Task: estimate the DFT (r2SCAN) result for ScPd2Ga (P63/mmc).
Answer: absorption of a small sphere in water (400 to 700 nm) 19 μm²/μm³ and absorption of a small sphere in water (700 to 1350 nm) 6.5 μm²/μm³